DFT results

reaction Rh(hfac)(CO)2* → Rh(CO)2* + hfac* on Rh(111) precovered with 23.5 B per nm², 1.57 nm² cell, hfac: hexafluoroacetylacetonate by RPBE//rev-vdW-DF2 (remark: the surface itself rearranges; the layer has a lower arrangement that the search missed; the saddle has no imaginary mode on a rigid slab; the search may have missed a lower arrangement of the layer; DFT didn't follow the whole path; an earlier saddle may be higher) => transition-state energy relative to the adsorbed reactant 0.90 eV
reaction Ir(EtCp)(chd)* → Ir(chd)* + (EtCp)* on Ir(211) precovered with 1.6 (EtCp) per nm², 1.82 nm² cell, chd: 1,3-cyclohexadiene by RPBE//rev-vdW-DF2 (remark: an adsorbate's ring lies on the surface, and has nearly left its metal; the barrier may be far too high, as the path may not begin at the reactant's lowest pose; the reactant is unbound in this method, so this means little) => transition-state energy relative to the adsorbed reactant 0.82 eV
decomposition of surface-bound CH3OH to surface-bound CH3O and H on Mo(110) with 3.6 coadsorbed PF3 per nm², A = 1.12 nm² by r2SCAN+rVV10//rev-vdW-DF2 (remark: the same calculation in rev-vdW-DF2 missed its lab check on clean surfaces' barriers) => transition-state energy relative to the adsorbed reactant 0.51 eV, reverse Ea relative to isolated adsorbed products 1.97 eV, difference in gas-referenced transition-state energy between the covered and clean surfaces (covered − clean) -0.08 eV
reaction NH3* → NH2* + H* on Ru(10-15) precovered with 2.2 TMM per nm², 1.35 nm² cell, tmm: trimethylenemethane by r2SCAN+rVV10//rev-vdW-DF2 (remark: the same calculation in rev-vdW-DF2 missed its lab check on clean surfaces' barriers; the layer rearranges into a lower form than its reference; the layer has a lower arrangement that the search missed; counts from the reactant's rearranged layer; the top may be too high, as its layer is in a higher form than the reactant's; the search may have missed a lower arrangement of the layer) => transition-state energy relative to the adsorbed reactant 0.96 eV